| Crystal | System | Theory | Remark | Result |
|---|---|---|---|---|
| (CH3)3CNH2 adsorbed on Ru(0001) precovered with 2.9 tmm per nm² | 1.02 nm² cell, tmm: trimethylenemethane | r2SCAN+rVV10//rev-vdW-DF2 | the same calculation in rev-vdW-DF2 missed its lab check on clean surfaces | adsorption energy (negative if bound) -0.44 eV |
| iPrOH adsorbed on aminated monoclinic HfO2(001), with 3.8 bridging NH2 and 3.8 bridging OH per nm² | coverage 0.95 per nm², intact | ωB97M-V//r2SCAN+rVV10 | not checked against measurements; the surface is metastable, as it has a lower form | adsorption energy (negative if bound) -1.19 eV |
| Si2Cl6 adsorbed on Si-terminated CoSi2(111) precovered with 3.4 acac per nm² | 1.49 nm² cell, acac: acetylacetonate | rev-vdW-DF2 | this method missed its lab check on clean surfaces; the surface itself rearranges; the layer rearranges into a lower form than its reference; the layer has a lower arrangement that the search missed | adsorption energy (negative if bound) -0.44 eV |
| Mo((CH3)3CN)2(N(CH3)2)2 adsorbed on Mo(321) precovered with 16.2 B per nm² | in-plane cell area 1.67 nm² | r2SCAN+rVV10//rev-vdW-DF2 | the same calculation in rev-vdW-DF2 missed its lab check on clean surfaces; an adsorbed state may be short-lived | adsorption energy (negative if bound) -4.38 eV |
| CH2CCHCCH on the Al/Cu-terminated η2-CuAl(001) surface, with a the longest and b the shortest cell axis | - | rev-vdW-DF2 | this method missed its lab check | adsorption energy (negative if bound) -3.08 eV; formation energy (against CH4(g) and H2(g)) 6.29 eV |
| SiMe3Cl adsorbed on GaN(0001), with H on three in four of the top Ga atoms | non-dissociative adsorption, θ = 0.95 nm⁻² | HSE06-D3//r2SCAN+rVV10 | not checked against measurements; the slab has an unscreened polarization field; at best metastable, as a reacted form is lower in r2SCAN+rVV10; a bond of the surface opens | adsorption energy (negative if bound) -1.18 eV |
| Al(N(CH3)2)3 adsorbed on Al-terminated θ-CuAl2(001) precovered with 8.2 Cl per nm² | 1.83 nm² cell | optB88-vdW//rev-vdW-DF2 | the same calculation in rev-vdW-DF2 missed its lab check on clean surfaces; the surface itself rearranges | adsorption energy (negative if bound) -0.96 eV |
| RhCl(PF3)2 on NH-precovered Rh(211) (7.9 NH/nm²) | in-plane cell area 1.78 nm² | rev-vdW-DF2 | this method missed its lab check on clean surfaces; an adsorbed state may be short-lived; it may split as it lands | adsorption energy (negative if bound) -2.48 eV |
| Si2Cl6(ads) on TiSi2(111) (C54 phase, Si-terminated, precovered with N(CH3)2 at 3.7 × 10¹⁴ cm⁻²) | in-plane cell area 1.36 nm² | r2SCAN+rVV10//rev-vdW-DF2 | the same calculation in rev-vdW-DF2 missed its lab check on clean surfaces | adsorption energy (negative if bound) -0.51 eV; change in adsorption energy from the clean surface (positive if weaker) -0.01 eV |
| SiH3CH3 adsorbate on tetragonal WSi2(112) (Si termination) precovered with CO at 9.6 nm⁻² | in-plane cell area 1.24 nm² | r2SCAN+rVV10//rev-vdW-DF2 | the same calculation in rev-vdW-DF2 missed its lab check on clean surfaces; the surface itself rearranges; the layer rearranges into a lower form than its reference; the layer has a lower arrangement that the search missed; the search may have missed a lower arrangement of the layer; may include a further rebuilding of the surface; the layer is metastable | adsorption energy (negative if bound) -0.40 eV; change in adsorption energy from the clean surface (positive if weaker) -0.09 eV |
| AlFI2 adsorbed on Al-terminated D023-ZrAl3(110) | - | optB88-vdW//rev-vdW-DF2 | the same calculation in rev-vdW-DF2 missed its lab check | adsorption energy (negative if bound) -2.60 eV; formation energy (against Al(s), HF(g), HI(g) and H2(g)) -5.91 eV |
| SiCl4 adsorbed on a silicon-terminated NiSi2(111) slab precovered with 15.6 nickel atoms per nm² | in-plane cell area 1.15 nm² | optB88-vdW//rev-vdW-DF2 | the same calculation in rev-vdW-DF2 missed its lab check on clean surfaces | adsorption energy (negative if bound) -0.88 eV |
| AsH3/β-Si3N4(0001) adsorption system, bare surface | non-dissociative adsorption, θ = 0.67 nm⁻² | r2SCAN+rVV10 in VASP | not checked against measurements; the surface is metastable, as it has a lower form; at best metastable, as a reacted form is lower in r2SCAN+rVV10 | adsorption energy (negative if bound) -1.58 eV |
| Si3H8 adsorbate on the silicon-terminated (110) face of Mo3Si already covered by 8.9 additional silicon atoms per square nanometer | in-plane cell area 1.35 nm² | r2SCAN+rVV10//rev-vdW-DF2 | the same calculation in rev-vdW-DF2 missed its lab check on clean surfaces | adsorption energy (negative if bound) -0.54 eV |
| acetic acid adsorbed on α-cristobalite SiO2(101) with 4.9 OCH3 per nm² | coverage 0.61 per nm², intact | rev-vdW-DF2//r2SCAN+rVV10 | not checked against measurements; distant slab atoms move, so it may depend on the cell's size | adsorption energy (negative if bound) -0.50 eV |
| OH adsorbed on AlN(10-10), with one F on each top Al and one H on each top N | coverage 1.08 per nm², intact | HSE06-D3//r2SCAN+rVV10 | not checked against measurements; a bond of the surface opens | adsorption energy (negative if bound) -0.50 eV |
| Al(CH3)2Cl on I-precovered (6.6 nm⁻²) Al-terminated γ-TiAl(110) | in-plane cell area 1.37 nm² | r2SCAN+rVV10//rev-vdW-DF2 | the same calculation in rev-vdW-DF2 missed its lab check on clean surfaces; the surface itself rearranges; the layer rearranges into a higher form than its reference, and a lower one may exist; an adsorbed state may be short-lived; may include a further rebuilding of the surface; the slab's lower magnetic state isn't used | adsorption energy (negative if bound) -0.88 eV |
| SiH4 on the CH3-modified NbSi2(10-12) slab (silicon termination, initial CH3 surface density 7.8 per nm²) | in-plane cell area 1.53 nm² | RPBE//rev-vdW-DF2 | the same calculation in rev-vdW-DF2 missed its lab check on clean surfaces; the surface itself rearranges; the layer rearranges into a higher form than its reference, and a lower one may exist; may include a further rebuilding of the surface | adsorption energy (negative if bound) 0.62 eV |
| SiH2Cl2* on Co/Si-terminated CoSi(100) bearing 1.3 pre-adsorbed N,N′-diisopropylacetamidinate (iPr-amd) ligands per nm² | 1.56 nm² cell, iPr-amd: N,N'-diisopropylacetamidinate | RPBE//rev-vdW-DF2 | the same calculation in rev-vdW-DF2 missed its lab check on clean surfaces; it may split as it lands | adsorption energy (negative if bound) -0.20 eV |